Calculated properties

Sb<sub>2</sub>O<sub>3</sub> in Cmc2<sub>1</sub> | HSE06 | theoretical band gap 3.85 eV; vs experimental value: Sb2O3 (phase not stated): band gap 4.2 eV
ScZrTe<sub>2</sub> in P6<sub>3</sub>/mmc | r2SCAN | theoretical band gap 0.00 eV
BaMg<sub>4</sub>GeSb<sub>2</sub> in R-3m | r2SCAN | theoretical band gap 0.72 eV
MgCr(BO<sub>3</sub>)<sub>2</sub> in R-3 | PBE | theoretical band gap 0.00 eV
Li<sub>2</sub>Sr<sub>3</sub>CuP<sub>3</sub> in P-62m | HSE06 | theoretical band gap 0.87 eV
TlTe in P63/mmc | HSE06 | theoretical band gap 0.44 eV
BaAg<sub>2</sub>C<sub>3</sub>S<sub>2</sub> in P-3m1 | r²SCAN+rVV10 | theoretical band gap 0.09 eV
ScI<sub>3</sub> in R-3 | r²SCAN+D4 | theoretical band gap 2.41 eV
double perovskite Cs<sub>2</sub>NaScF<sub>6</sub> | DD-r²SCANH with spin-orbit coupling | theoretical band gap 12.64 eV
ZrTi<sub>2</sub>S<sub>6</sub> in C2/m | HSE06 | theoretical band gap 1.00 eV
Hf<sub>2</sub>TiN<sub>4</sub> in Imma | an optimally tuned hybrid with spin-orbit coupling | theoretical band gap 1.29 eV
PbSnS<sub>3</sub> in P2<sub>1</sub>/m | r2SCAN | theoretical band gap 0.54 eV; vs experimental value: PbSnS3 (orthorhombic, Pnma): band gap 1.05 eV